Simulation summary

| Compound | Space group | Method | Remark | Enthalpy of mixing ΔH_mix from the C2/m end members Cs4IrO4 and Cs4IrS4 [meV per atom] |
|---|---|---|---|---|
| Cs4IrSO3 | Cm | r²SCAN | doubtful: the cell and its end members may not have kept one structure | 25.50 |
| Cs4IrS2O2 | P-1, no. 2 | HSE06 | doubtful: it includes the strain energy of another functional's geometry | -10.49 |